Calculations on IrO3 (iridium(VI) oxide) (space group R-3c) ((11-20) in-plane biaxial strain of -2%) with r²SCAN yield a mean density of states in a window of roughly ±0.2 eV centred on EF of 0.423 states/eV per atom, a ΔE vs. the undeformed cell of 9.235 meV per atom and a mean in-plane stress (negative in compression) of -6.746 GPa. Calculations on Sc3GaO (space group Pmmm) with HISS yield a mean density of states in a window of roughly ±0.2 eV centred on EF of 0.372 states/eV per atom and a relative energy E_rel (reference: Pm-3m structure) of 52.08 meV per atom. Calculations on BaIrO2 (space group Cmcm) (+2% (010) biaxial strain, out-of-plane dimension fixed) with PBEsol yield a mean density of states in a window of roughly ±0.2 eV centred on EF of 0.407 states/eV per atom and a mean in-plane stress (negative in compression) of 3.691 GPa. Calculations on Ti2Co3Al (space group P4/mmm) with HSE06 (remark: doubtful) yield a mean density of states in a window of roughly ±0.2 eV centred on EF of 0.264 states/eV per atom, a degree of spin polarisation around EF of 68.23 % and a maximum local spin moment of 1.577 μB. Calculations on Ag3Cu2NiSn2 (space group R3m) (under 16 GPa pressure) with rSCAN yield a mean density of states in a window of roughly ±0.2 eV centred on EF of 0.280 states/eV per atom. With r²SCAN, we obtain for ScPt2Cd (space group P4/mmm) a mean density of states in a window of roughly ±0.2 eV centred on EF of 0.267 states/eV per atom and a Fermi-surface average of vF of 8.141 10⁵ m/s. Calculations on FePt4Pd4 (space group I4/mmm) with PBEsol yield a mean density of states in a window of roughly ±0.2 eV centred on EF of 0.989 states/eV per atom, a degree of spin polarisation around EF of -7.64 % and a maximum local spin moment of 3.347 μB. With HSE06, we obtain for BaRhIrSn2 (space group I-4m2) (+1.2% biaxial strain in the (100) plane) a mean density of states in a window of roughly ±0.2 eV centred on EF of 0.254 states/eV per atom, a ΔE vs. the undeformed cell of 2.538 meV per atom and a mean in-plane stress (negative in compression) of 1.428 GPa.